First-principles data

r2SCAN meta-GGA run on W substituting for Ga, with H added, near the a-Al₂O₃/a-InGa₃Zn₂O₈ interface, 0.6 Å into the amorphous InGa3Zn2O8 from interface 1 (remark: one site in one model; a metastable level in HSE06; the glass itself may hold the carrier; the passivant doesn't stay bonded at the defect; the same calculation in HSE06 missed its lab check) finished: thermodynamic charge-state transition energy (+3/+2) measured from the valence band top of amorphous InGa₃Zn₂O₈ = 1.53 eV
HISS run on an O vacancy with added H near the interface of amorphous HfO2 on amorphous InGa3Zn2O8, 2.5 Å into the amorphous InGa3Zn2O8 from interface 1 (remark: one site in one model; one charge is only metastable; the glass itself may hold the carrier; the passivant doesn't stay bonded at the defect; includes a wider rearrangement of the stack; the same calculation in HSE06 missed its lab check) finished: thermodynamic charge-state transition energy (+3/+1) measured from the valence band top of amorphous InGa₃Zn₂O₈ = 3.82 eV